HSE06 on r2SCAN geometries gives an In atom (bonded to 5 O at 2.08 to 2.24 Å) in low-density non-crystalline InGaZnO4 (mass density 4.75 g/cm³) (undefected host, quenched structure no. 6) (remark: such values missed their lab check, which had only other elements; a learned potential made the glass) a quadrupole coupling constant C_Q of ¹¹⁵In of 147 MHz.

HSE06 on r2SCAN geometries predicts that an In atom (bonded to 6 O; 3.95 Å from the defect) at interstitial H (charge -1; as H on metal; nearest metals In at 1.9 Å, Zn at 2.0 Å, In at 2.0 Å, Ga at 3.2 Å and In at 3.5 Å) in amorphous In-Ga-Zn-O (In:Ga:Zn = 4:1:1) (remark: such values missed their lab check, which had only other elements; a learned potential made the glass; usually not the lowest form at this charge) has a quadrupole coupling constant C_Q of ¹¹⁵In of 182 MHz.

HSE06 on r2SCAN geometries gives an In atom (bonded to 5 O; 2.23 Å from the defect) at an O vacancy (charge +2; the missing O was bonded to 4 In; nearest metals In at 2.2 Å, In at 2.4 Å, In at 2.4 Å, In at 2.7 Å and In at 4.0 Å) in amorphous In2O3 (remark: such values missed their lab check, which had only other elements; a learned potential made the glass) a quadrupole coupling constant C_Q of ¹¹⁵In of 128 MHz.